DFT results

non-crystalline In–Ga–Zn oxide with [In]:[Ga]:[Zn] = 4:2:3, In atom (bonded to 5 O and 1 H; to 6 O without the defect; 1.94 Å from the defect) at an O vacancy holding one H (charge -1; as H on metal; the missing O was bonded to 2 In and 1 Ga; nearest metals Ga at 1.7 Å, In at 2.1 Å, Zn at 2.7 Å, In at 3.4 Å and Zn at 3.5 Å) / r²SCAN (remark: such values missed their lab check, which had only other elements; a learned potential made the glass; it may ionize in a larger cell; metals trap two of the electrons, and in HSE06 such forms are almost never as stable as charge +1; includes a lasting rearrangement of the glass) / quadrupole coupling C_Q of ¹¹⁵In 176 MHz / field-gradient asymmetry η 0.21
non-crystalline In–Ga–Zn oxide with [In]:[Ga]:[Zn] = 10:1:1, In atom (bonded to 6 O at 2.08 to 2.35 Å), defect-free, quenched sample 4 / r²SCAN (remark: such values missed their lab check, which had only other elements; a learned potential made the glass) / quadrupole coupling C_Q of ¹¹⁵In -226 MHz / field-gradient asymmetry η 0.88
non-crystalline In–Ga–Zn oxide with [In]:[Ga]:[Zn] = 1:1:4, In atom (bonded to 6 O; 3.87 Å from the defect) at an O vacancy (charge 0; the missing O was bonded to 1 In and 3 Zn; nearest metals Zn at 1.5 Å, Zn at 1.7 Å, In at 1.9 Å, Zn at 2.5 Å and Zn at 3.6 Å) / r²SCAN (remark: such values missed their lab check, which had only other elements; a learned potential made the glass) / quadrupole coupling C_Q of ¹¹⁵In 103 MHz / field-gradient asymmetry η 0.59
amorphous InGaZnO4 of low density (5.53 g/cm³), In atom (bonded to 5 O; 3.48 Å from the defect) at interstitial H (charge +1; as a hydroxyl; nearest metals In at 2.5 Å, Zn at 2.6 Å, In at 2.6 Å, Zn at 2.7 Å and Ga at 2.9 Å) / HSE06 on r²SCAN geometries (remark: such values missed their lab check, which had only other elements; a learned potential made the glass; includes a lasting rearrangement of the glass) / quadrupole coupling C_Q of ¹¹⁵In 170 MHz